Crystal & Case & Functional & Result \\
\hline
Cl₃Ga & two-dimensional (2D) nanosheet & PET-OMat-S (machine-learned potential) & in-plane ⟨Y_2D⟩ 27.66 N/m \\
Cl₆CrTi & two-dimensional (2D) nanosheet & SOGGA & in-plane ⟨Y_2D⟩ 22.68 N/m; maximum atom-resolved spin moment 2.988 μ_B \\
Cl₃In & two-dimensional (2D) nanosheet & HSE06 & in-plane ⟨Y_2D⟩ 19.41 N/m \\